{"formula": "ErCuW2O8", "sg": "P-1", "xc": "r2SCAN meta-GGA", "number of electrons in occupied 2p states per O atom": 4.9, "DOS-weighted average of E − E_VBM over occupied O 2p states [eV]": -4.94}
{"formula": "TlZrTaO6", "sg": "P42nm", "xc": "HSE06 hybrid DFT", "computed minimum direct band gap [eV]": 3.32, "bandgap calculated with spin–orbit coupling (SOC) [eV]": 3.34, "computed smallest same-k valence-to-conduction gap with SOC [eV]": 3.34}
{"formula": "AgGaAl", "sg": "I4mm", "xc": "r2SCAN meta-GGA", "ε_2 at 0.5 eV excluding the intraband (Drude) term": 39, "ε_2 at 0.75 eV excluding the intraband (Drude) term": 62, "ε_2 at 1 eV excluding the intraband (Drude) term": 54, "ε_2 at 1.25 eV excluding the intraband (Drude) term": 40, "ε_2 at 1.5 eV excluding the intraband (Drude) term": 36, "ε_2 at 2 eV excluding the intraband (Drude) term": 21}
{"formula": "La2FeCoSi2", "sg": "P-4m2", "xc": "r2SCAN meta-GGA", "B_0 [GPa]": 49}
{"formula": "PtAu2Zn8", "sg": "C2/m", "xc": "r2SCAN meta-GGA", "unscreened plasma energy of the conduction electrons [eV]": 6.86, "minimum Drude plasma frequency over polarization directions [eV]": 6.36, "lowest plasmon energy [eV]": 12.40, "plasmonic FOM (−Re ε/Im ε) at 633 nm": 1.0, "solar absorptance α_s (opaque) [%]": 24, "visible transmittance T_vis at a film thickness of 10 nm [%]": 26}
{"formula": "Li4MgReO6", "sg": "C2", "xc": "r2SCAN meta-GGA", "magnetization M [μ_B/atom]": 0.00}
{"formula": "WPd6Cu", "sg": "P4/mmm", "xc": "r2SCAN meta-GGA", "average W Bader charge [e]": 1.21, "average Pd Bader charge [e]": -0.24, "average Cu Bader charge [e]": 0.23}
{"formula": "LiTl2AsI6", "sg": "R3", "xc": "r2SCAN+rVV10", "magnitude of the As quadrupole coupling constant [MHz]": 3.56, "highest As NQR frequency [MHz]": 1.78}